DFT results

- ordered Hf₀.₅Zr₀.₅Ge₀.₅Sn₀.₅O₄ [I4̄]: GGA-PBE ρ 7.283 g/cc, ⟨dNN⟩ 1.944 Å, unit-cell parameter a 5.021 Å, c lattice constant 10.65 Å, ⟨d⟩ from the Sn site to its 4 NNs 2.007 Å